HSE12s gives a (110)-oriented ZB indium phosphide surface (film thickness 10.4 Å) a theoretical E$_{g}$^dir of 1.840 eV. Experimentally, bulk InP (zincblende, F-43m) has a band gap of 1.34 eV (300 K, direct). HSEsol predicts that Y3Mn4Sn4 (Immm) has a theoretical bandgap energy of 0.0 eV. vdW-DF-cx gives a neutral La vacancy in Ba3MgLa3Se8 (R-3m) (30-atom cell, from the pure elements) (remark: doubtful: it includes the strain energy of another functional's geometry) an E$_{f}$ of 5.0 eV. HSEsol gives the (100) surface of BaNi2Ga2 (I4/mmm) (10.4 Å film) (remark: doubtful: it includes the strain energy of another functional's geometry) a surface formation energy of 1.0 J/m^2. DFT-r2SCAN gives Fe3PtPd2 (Pmmm) (remark: doubtful: it includes the strain energy of another functional's geometry) a ΔE$_{f}$ of -0.2 eV/atom. DFT-PBEsol predicts that a (001) film of NiHfAs$_{2}$ (about 13 Å thick, orientation given in the ordered crystal's axes, with phosphorus in place of the outermost arsenic) has a mean NN distance of 2.403 angstrom, a z$_{max}$ − z$_{min}$ of the atomic positions of 11.38 angstrom and a nearest-neighbor distance between a substituted site and the rest of the film of 2.282 angstrom. DFT-r2SCAN gives a (010)-oriented Mg$_{2}$Zn$_{3}$S$_{4}$Se surface (Cm) (film thickness 3.9 Å) a surface formation energy of 0.5 J/m^2. DFT-PBEsol predicts that BaHf$_{3}$N$_{4}$ (P6$_{3}$/mmc) has a D(E) averaged from about 0.4 eV below to about 0.4 eV above E$_{F}$ of 0.257 states/eV per atom. WC predicts that a (100)-oriented ZrNbNO$_{3}$ surface (P2$_{1}$) (film thickness 10.0 Å) has an electron affinity of 4.2 eV. DFT-HSE06 gives a (100)-oriented Ni$_{7}$GaAs$_{2}$ surface (I4/mmm) (film thickness 5.4 Å) (remark: doubtful: the cells may differ in a second way, such as a distortion that only some of them made, so their differences needn't come from the stated change) a workfunction of 4.5 eV. DFT-PBEsol predicts that wurtzite CdTe (P63mc) has an elastic constant C$_{44}$ of 11.83 GPa, a Voigt-Reuss-Hill Poisson ratio ν$_{VRH}$ of 0.351, an isotropic aggregate V$_{P}$ of 3.223 km s⁻¹, a speed of sound (shear waves, polycrystal) of 1.543 km s⁻¹ and a Debye temperature from elastic constants of 159.1 K. Experiment gives CdTe (F-43m) a Poisson's ratio of 0.4. Experiment gives CdTe (zincblende, F-43m) a longitudinal speed of sound of 3.4 km/s (300 K), a transverse speed of sound of 1.7 km/s (300 K) and a Debye temperature of 160 K (calorimetric, low-temperature limit). HISS predicts that the (11-20) surface of Ti2TaCu6 (P6/mmm) (10.9 Å film) (remark: doubtful: it includes the strain energy of another functional's geometry) has a surface formation energy of 2.3 J/m^2. DFT-HSE06 predicts that Mg$_{3}$Rh$_{2}$NiIn$_{3}$ (P-62m) (remark: doubtful: it includes the strain energy of another functional's geometry) has a ΔE$_{f}$ of -0.4 eV/atom. DFT-PBEsol predicts that a substitutional Br impurity at the Te site (next to 6 Pb) in Pb$_{2}$SnSTe$_{2}$ (P3m1) (1 in every 8 substituted) (remark: doubtful) has a net spin magnetization integrated over the cell of 0.482 Bohr magnetons and a highest spin moment of any atom of 0.021 Bohr magnetons. DFT-r2SCAN gives a (11-20)-oriented Ga$_{3}$Al$_{2}$P$_{3}$Sb$_{2}$ surface (R3m) (film thickness 6.1 Å) a surface formation energy of 0.7 J/m^2. DFT-HSE06 predicts that a neutral In monovacancy in Pd$_{5}$CuIn$_{2}$ (Pbam) (cell size N$_{atoms}$ = 32) has a D(E) averaged from about 0.4 eV below to about 0.4 eV above E$_{F}$ of 0.266 states/eV per atom. DFT-PBEsol predicts that a neutral vanadium monovacancy (6-fold site) in V$_{3}$Ni$_{4}$Si$_{4}$ (Immm) (supercell size: 33 atoms, reference: pure elements) has an E$_{f}$ of 1.5 eV. BEEF-vdW gives a (11-20)-oriented In$_{4}$NP$_{3}$ surface (P3m1) (film thickness 10.0 Å) a theoretical E$_{g}$^dir of 0.627 eV. PBEsol+D3(BJ) gives a sheet of Bi2Sb2S3Se3 (remark: doubtful) an electron affinity of 4.4 eV. MS0 gives a substitutional W impurity at the Nb site (next to 8 Mn and 6 Nb) in Nb$_{3}$Mn$_{2}$Ru (P4/mmm) (1 in every 12 substituted) a D(E) averaged from about 0.4 eV below to about 0.4 eV above E$_{F}$ of 0.644 states/eV per atom. HSEsol gives a (001)-oriented Mg$_{3}$Zr$_{4}$ surface (I4/mmm) (film thickness 16.9 Å) a workfunction of 3.3 eV. r2SCAN+SOC gives a neutral interstitial S atom in barium disilicide (BaSi$_{2}$) (P6/mmm) (cell size N$_{atoms}$ = 36) a D(E) averaged from about 0.4 eV below to about 0.4 eV above E$_{F}$ of 0.499 states/eV per atom. HSE12 gives Bi$_{4}$Sb$_{2}$Se$_{9}$ (P-1) (remark: doubtful: it includes the strain energy of another functional's geometry) a mixing enthalpy with respect to R-3m Bi$_{2}$Se$_{3}$ and R-3m Sb$_{2}$Se$_{3}$ of -6.101 meV/atom. HISS predicts that tantalum (Ta) (Fd-3m) has a D(E) averaged from about 0.4 eV below to about 0.4 eV above E$_{F}$ of 0.999 states/eV per atom. DFT (LDA) gives a substitutional Hg impurity at the Ga site in Ga$_{2}$Se$_{2}$Te (I4$_{1}$md) (1 in every 16 substituted) (remark: doubtful) a net spin magnetization integrated over the cell of 0.440 Bohr magnetons and a highest spin moment of any atom of 0.066 Bohr magnetons. DFT-HSE06 predicts that a (10-11)-oriented Pd$_{2}$Te$_{3}$ surface (R-3c) (film thickness 11.5 Å) (remark: doubtful: it includes the strain energy of another functional's geometry) has a surface formation energy of 0.4 J/m^2. PET-OMat-S (machine-learned potential) predicts that Ga$_{4}$Al$_{2}$N$_{3}$AsP$_{2}$ (R3) has a mean atomic volume of 16 Å³ per atom. DFT (LDA) gives a sheet of arsenic trioxide (As$_{2}$O$_{3}$) (C2) (N = 4 layers) an electron affinity of 2.6 eV. DFT-PBEsol predicts that HfNi$_{2}$Si$_{2}$ (I4/mmm) has a mean atomic volume of 13 Å³ per atom. DFT-r2SCAN gives a neutral Al monovacancy (site 1 of 2) in HgAl$_{2}$SeTe$_{3}$ (P1) (cell size N$_{atoms}$ = 35) a net spin magnetization integrated over the cell of 1 Bohr magnetons and a highest spin moment of any atom of 0.330 Bohr magnetons. DFT-PBEsol predicts that the (001) surface of ferropseudobrookite (iron dititanate) (film thickness 15.0 Å) has a magnetic moment of 0.5 Bohr magnetons per atom. DFT-r2SCAN predicts that GaAl$_{3}$InBP$_{6}$ (Cm) has a direction-averaged hole mass m$_{h}$ (harmonic mean) of 0.412 mₑ.